DFT results

| compound | space group | system | method | r_min(Bi–As), charge state q = +2 [Å] | displacement of Bi from the lattice site in charge state +2 [Å] | r_min(Bi–As), charge state q = +1 [Å] | displacement of Bi from the lattice site in charge state +1 [Å] | r_min(Bi–As), charge state q = 0 [Å] | displacement of Bi from the lattice site in charge state 0 [Å] |
|---|---|---|---|---|---|---|---|---|---|
| zinc-blende GaAs | F-43m | Bi on Ga's site | hybrid DFT (HSE06) | 2.67 | 0.08 | 2.70 | 0.03 | 2.71 | 0.41 |